First-principles data

formula  space group  system  method  remark  formation energy [eV/atom]  experiment
IrBi2O6  Pc  -  PBEsol  -  -1.03  -
Hf$_3$RuSZr$_3$  P1, #1  -  PBEsol  -  -0.46  -
N$_5$Zr$_4$  C2/m, #12  -  r2SCAN+rVV10  -  -1.91  -
Ba$_4$Ir$_2$O$_9$  P$\bar{3}$m1, #164  -  PBEsol  -  -1.97  -
ordered HfAs$_{0.5}$P$_{0.5}$  R$\bar{3}$m, #166  -  PBEsol  -  -1.17  -
palladium(IV) fluoride  Cmce, #64  -  MS1  doubtful: it includes the strain energy of another functional's geometry  -1.16  -
Mg$_2$Rh$_2$Sr  P4/mbm, #127  -  PET-MAD-S 1.6 (machine-learned potential)  -  -0.29  -
β-lithium alanate  -  -  r²SCAN  -  -0.19  LiAlH4 (P21/c): formation enthalpy -116.3 kJ/mol (298.15 K)
CN$_3$SiTi$_5$  Imm2, #44  -  BEEF-vdW  -  -1.05  -
CsHO  Pnma, #62  -  HSE06  -  -1.29  CsHO (alpha): formation enthalpy -416.73 kJ/mol (single crystal, 298.15 K, solution and hydrolysis calorimetry)
PtSSn  Pca2$_1$, #29  -  r2SCAN+SOC  doubtful: it includes the strain energy of another functional's geometry  -0.65  -
SnTe5  P2/m  -  LDA  doubtful: it includes the strain energy of another functional's geometry  -0.05  -
Co$_4$Ge$_4$NbZr$_2$  Imm2, #44  -  SevenNet-0 (machine-learned potential)  -  -0.57  -
BaF$_{12}$Sn$_2$Sr  R$\bar{3}$m, #166  -  r²SCAN  -  -3.34  -
Al$_6$Au$_3$Hf$_2$Ni$_2$PtZr$_4$  Cm, #8  -  r2SCAN+rVV10  -  -0.77  -
B19 PtV  -  -  HSE06  doubtful: it includes the strain energy of another functional's geometry  -0.61  -
La$_5$S$_3$SeTl  Cm, #8  -  PET-MAD-S 1.6 (machine-learned potential)  -  -1.99  -
MoNi$_2$Si$_3$  R3m, #160  -  MACE-MPA-0 (machine-learned potential)  -  -0.19  -
CuIrO$_3$  C2/m, #12  -  SevenNet-l3i5 (machine-learned potential)  doubtful: it relaxed to a cell whose proportions differ from the given one's by over 8%  -0.61  -
AlIn$_2$Sb$_3$  Pmmn, #59  -  PBEsol  -  0.01  -
ordered Hf$_{0.5}$Zr$_{1.5}$Ni$_3$  Cm, #8  -  N12  -  -0.40  -
MoS$_5$SeTa$_2$  Cm, #8  two-dimensional structure, 1L  r2SCAN+D3(BJ)  -  -1.05  -
Ca2Sc2Sb2P  I4/mmm  -  MACE-MPA-0 (machine-learned potential)  -  -1.07  -
GaPu$_2$Zn$_3$  R$\bar{3}$m, #166  -  PET-OMat-S (machine-learned potential)  -  -0.31  -
BiIn2GaS6  P21/m  -  PET-OMat-S (machine-learned potential)  -  -0.54  -
BiCaClO$_2$  P2$_1$/m, #11  -  SCAN+rVV10  doubtful: it includes the strain energy of another functional's geometry  -2.22  -
CoGe$_2$Ti$_2$  P4/mbm, #127  -  PBEsol  -  -0.61  -
ZrTi5Pt4Ni2  Pm  -  BEEF-vdW  doubtful: it includes the strain energy of another functional's geometry  -0.69  -
HfSTe  P2/m, #10  -  LDA  doubtful: it includes the strain energy of another functional's geometry  -1.22  -
CuMg$_4$Zn  I422, #97  -  PBEsol+D3(BJ)  doubtful: it includes the strain energy of another functional's geometry  -0.07  -
CrCu$_2$Ti$_6$V$_6$  Fmmm, #69  -  PBEsol  -  -0.02  -
Sc2Pt3Sn  P-3m1  -  HSE06  doubtful: it includes the strain energy of another functional's geometry  -1.18  -